Simulation summary

At the PBE+D3 level, Bi$_4$AsTe$_4$I [C2/m] shows a computed band gap of 0.00 eV.
According to PBEsol, PdNi$_4$Si$_{10}$ (palladium nickel silicide) [Immm] (remark: doubtful: it includes the strain energy of another functional's geometry) has a formation energy of -0.40 eV per atom.
At the PBEsol level, HfNb$_3$Si$_2$C$_6$ [P3m1] shows a density of states within about 0.4 eV of the Fermi level of 0.289 states/eV per atom.
At the PBE level, Nb$_3$Mo$_3$CoAg intermetallic [R3] shows a formation energy of 0.15 eV per atom.
According to PBE+D3(BJ), MoCrO$_3$S$_3$ [Pm] has a shortest distance from S to its first shell of neighbours of 2.000 Å and a longest distance from S to its first shell of neighbours of 2.148 Å.
According to PBEsol, InSn2NbO6 [P4/mmm] has a volume of 13.6 Å³ per atom.
At the r2SCAN+D3(BJ) level, In4TeSeS2 [P3m1, No. 156] shows a volume of 29.4 Å³ per atom.
According to PBE, Y$_6$TaNbO$_{14}$ (yttrium tantalum niobium oxide) [C2/m] (+0.75% equibiaxial strain in (010)) has a lattice constant a of 10.62 Å, a lattice constant b of 7.402 Å, a lattice constant c of 7.565 Å, a density of 5.761 g/cm³, a mean distance to the nearest neighbour of 2.104 Å and a shortest distance from Y to its first shell of neighbours of 2.199 Å.
At the PBEsol level, Ga$_2$NP [P3m1] shows a lattice constant a of 3.514 Å, a lattice constant c of 17.34 Å, a density of 4.954 g/cm³, a mean distance to the nearest neighbour of 2.086 Å, a shortest distance from P to its first shell of neighbours of 2.245 Å and a longest distance from P to its first shell of neighbours of 2.362 Å.
According to PBEsol, PtCu3 [Pm-3m] has a volume of 12.3 Å³ per atom.
According to PBEsol, Zr$_2$Ti$_2$Pt$_3$Si$_5$ (zirconium titanium platinum silicide) [C2] has a volume of 15.7 Å³ per atom.
According to PBEsol, Sr$_3$Fe$_2$O$_5$ (strontium iron oxide) [Immm] (-0.5% equibiaxial strain in (001)) has a volume of 13.3 Å³ per atom.